| Formula | Space group | Case | Functional | Result |
|---|---|---|---|---|
| Rb2Te5 | C2/m | (001) surface, 5.1 Å film | GGA-PBEsol | surface formation energy 0.19 J/m^2 |
| ordered MgSe0.25Te0.75 | Amm2 | - | HSE | calculated electronic band gap 2.75 eV |
| (110) ordered Mg0.5Zn0.5Te surface | I-42d | film thickness 15.5 Å | r²SCAN | E_vac − E_CBM 3.15 eV |
| ordered Hf2.5Zr0.5ZnP | Cm | - | PET-OMAD-S (machine-learned potential) | G_Hill 51.36 GPa; VRH Young's modulus 134.6 GPa; highest zone-center phonon frequency of the computed cell 440.7 1/cm; mixing energy relative to Zr3ZnP and Hf3ZnP in the Cmcm structure -0.047 meV per atom; Hill-averaged Poisson ratio 0.311; longitudinal wave velocity of the polycrystalline aggregate 4.242 km/s |